At the SCAN level, La2Zr2O7 in Fd-3m (-1.6% uniaxial strain along [001]) shows a mean electron effective mass of 1.04 m_e.

According to PET-OMat-S (machine-learned potential), PdNi3GeSi in Pmma (at 3 GPa) has a volume of 12.3 Å³/atom.